| crystal | space group | case | theory | result |
|---|---|---|---|---|
| Al2In4NAs5 | Pm, #6 | at the lattice parameters of In4Al2NP5 | DFT (r2SCAN) | average nearest-neighbor distance 2.335 Å; mean distance d_avg of the 4 nearest atoms from the As site 2.485 Å |
| ZnLaAsN | R3m, #160 | - | r²SCAN+D3(BJ)-ATM+SOC | average volume per atom 20.5 Å^3/atom |